Computed values

Cu<sub>2</sub>AuGaSe<sub>4</sub> (I-42m, #121), +2% (100) biaxial strain | PET-OMat-S (machine-learned potential) | E<sub>strain</sub>: 2.233 meV per atom | average in-plane stress (tensile positive): 0.769 GPa
W<sub>5</sub>Mo<sub>7</sub> (P2/m, #10), +1% (001) biaxial strain | DFT (r2SCAN) | E<sub>strain</sub>: 4.514 meV per atom | average in-plane stress (tensile positive): 4.934 GPa
Ir<sub>2</sub>InB (Cmcm, #63), under uniaxial strain of +1% in the [010] direction | PET-OMat-S (machine-learned potential) | E<sub>strain</sub>: 1.027 meV per atom | uniaxial stress (+ tensile, − compressive): 2.375 GPa
B<sub>6</sub>As (R-3m, #166), [0001]–[11-20] shear strain: +0.75% | DFT-PBEsol | E<sub>strain</sub>: 0.282 meV per atom | σ<sub>shear</sub>: 1.311 GPa
Sc<sub>4</sub>P<sub>2</sub>SbAsO<sub>16</sub> (Immm, #71), under uniaxial strain of +2.4% in the [010] direction, other dimensions fixed | SevenNet-l3i5 (machine-learned potential) | E<sub>strain</sub>: 5.987 meV per atom | uniaxial stress (+ tensile, − compressive): 7.112 GPa
InAlSe<sub>3</sub> (Cmc2<sub>1</sub>, #36), biaxially strained by +3% in the (010) plane, cell otherwise fixed | PET-OMAD-S+D3(BJ) (machine-learned potential) | E<sub>strain</sub>: 16.33 meV per atom | average in-plane stress (tensile positive): 3.392 GPa
CaGa4O7 (C2/c), +1.5% uniaxial strain along [010], other dimensions held | GFN1-xTB (tight binding) | E<sub>strain</sub>: 1.244 meV per atom | uniaxial stress (+ tensile, − compressive): 1.988 GPa
TiCo<sub>2</sub>Sn (P4/mmm, #123), -1% (001) biaxial strain | MACE-MPA-0 (machine-learned potential) | E<sub>strain</sub>: 2.249 meV per atom | average in-plane stress (tensile positive): -2.518 GPa
tetragonal perovskite KNbO<sub>3</sub>, [110]–[001] shear strain: +5.4% | MACE-MPA-0+D3(BJ) (machine-learned potential) | E<sub>strain</sub>: 8.064 meV per atom | σ<sub>shear</sub>: 3.918 GPa
NpH3 (P-3m1), +3.6% biaxial strain in the (0001) plane, other dimensions held | MACE-MPA-0 (machine-learned potential) (remark: doubtful) | E<sub>strain</sub>: 17.49 meV per atom | average in-plane stress (tensile positive): 7.339 GPa
HfN (P-62m, #189), biaxially strained by +3% in the (0001) plane, cell otherwise fixed | DFT (r2SCAN) | E<sub>strain</sub>: 38.07 meV per atom | average in-plane stress (tensile positive): 15.28 GPa
LiAlSiGeO6 (P2), +1% biaxial strain in the (010) plane | rigid-ion Morse (force field) | E<sub>strain</sub>: 0.950 meV per atom | average in-plane stress (tensile positive): 1.080 GPa
ordered In<sub>0.875</sub>Al<sub>0.125</sub>Sb (Amm2, #38), under uniaxial strain of -3% in the [010] direction, other dimensions fixed | DFT-PBEsol | E<sub>strain</sub>: 6.956 meV per atom | uniaxial stress (+ tensile, − compressive): -2.326 GPa
LaFeO<sub>3</sub> (Imma, #74), -1.6% (001) biaxial strain | SevenNet-l3i5 (machine-learned potential) | E<sub>strain</sub>: 5.005 meV per atom | average in-plane stress (tensile positive): -3.989 GPa
FePt<sub>2</sub>Ga (I4/mmm, #139), under uniaxial strain of +2% in the [001] direction, other dimensions fixed | PET-OMat-S (machine-learned potential) | E<sub>strain</sub>: 4.270 meV per atom | uniaxial stress (+ tensile, − compressive): 4.766 GPa
In<sub>3</sub>PAs<sub>2</sub> (Imm2, #44), biaxially strained by +1.6% in the (001) plane, cell otherwise fixed | PET-OMAD-S+D3(BJ) (machine-learned potential) | E<sub>strain</sub>: 5.552 meV per atom | average in-plane stress (tensile positive): 2.016 GPa
In<sub>4</sub>Ga<sub>2</sub>Te<sub>3</sub>Se<sub>3</sub> (P3m1, #156), +2.4% (0001) biaxial strain | PET-MAD-S 1.6+D3(BJ) (machine-learned potential) | E<sub>strain</sub>: 8.295 meV per atom | average in-plane stress (tensile positive): 1.739 GPa
CuBS2 (I-42d), +1.12% shear strain between [110] and [001] | DFT (r2SCAN) | E<sub>strain</sub>: 0.479 meV per atom | σ<sub>shear</sub>: 0.978 GPa
Pb<sub>5</sub>SnSe<sub>6</sub> (P-3m1, #164), under uniaxial strain of +3% in the [0001] direction | DFT (r2SCAN) | E<sub>strain</sub>: 4.086 meV per atom | uniaxial stress (+ tensile, − compressive): 1.554 GPa
rock-salt TaC (Fm-3m, #225), under uniaxial strain of -0.8% in the [110] direction | MACE-MPA-0 (machine-learned potential) | E<sub>strain</sub>: 1.144 meV per atom | uniaxial stress (+ tensile, − compressive): -4.124 GPa
Cu<sub>2</sub>HgSnS<sub>4</sub> (I-42m, #121), under uniaxial strain of -3% in the [100] direction | PET-OMAD-S (machine-learned potential) | E<sub>strain</sub>: 1.914 meV per atom | uniaxial stress (+ tensile, − compressive): -0.955 GPa
MgBi2O6 (P42/mnm), -1.5% uniaxial strain along [110] | TM | E<sub>strain</sub>: 2.519 meV per atom | uniaxial stress (+ tensile, − compressive): -3.755 GPa
Ta<sub>7</sub>Co<sub>6</sub> (R-3m, #166), under uniaxial strain of +2% in the [0001] direction | EAM (force field) | E<sub>strain</sub>: 3.375 meV per atom | uniaxial stress (+ tensile, − compressive): 3.652 GPa
InGa<sub>7</sub>Te<sub>3</sub>Se<sub>5</sub> (P3m1, #156), biaxially strained by +3% in the (0001) plane, cell otherwise fixed | r2SCAN+D3(BJ) | E<sub>strain</sub>: 15.01 meV per atom | average in-plane stress (tensile positive): 2.885 GPa